antipolar Pbca polymorph of Hf$_{0.5}$Zr$_{0.5}$O$_{2}$ co-substituted with aluminum (12.5% of metal sites) and silicon (6.25% of metal sites) and compensated by oxygen vacancies (3.12% of oxygen sites), zero pressure, one Hf$_{13}$Zr$_{13}$Al$_{4}$Si$_{2}$O$_{62}$ SQS
functional: r2SCAN+rVV10
remark: not checked against measurements; the polar phase is strongly distorted
energy relative to the polar orthorhombic Pca2_1 phase: -19.9 meV per formula unit

hydroxylated α-cristobalite SiO$_{2}$(101) with 4.9 single silanols per nm², reaction O-WF5* + ZnEt2 → O-WEtF4* + ZnEtF (ligand swap with a co-reactant; following O-H* + WF6 → O-WF5* + HF; the grafted W is bonded to one O of the surface), periodic surface cell, 1.63 nm²
functional: transition-state theory on r2SCAN+rVV10
remark: not checked against measurements; a higher saddle may lie on the way; the products lie above the transition state
log₁₀ of the first-order rate constant for reaction from the adsorbed state, in s⁻¹, at 100 °C: 4.9
log₁₀ of the first-order rate constant for reaction from the adsorbed state, in s⁻¹, at 200 °C: 6.3
log₁₀ of the first-order rate constant for reaction from the adsorbed state, in s⁻¹, at 300 °C: 7.2
log₁₀ of the first-order rate constant for reaction from the adsorbed state, in s⁻¹, at 400 °C: 7.9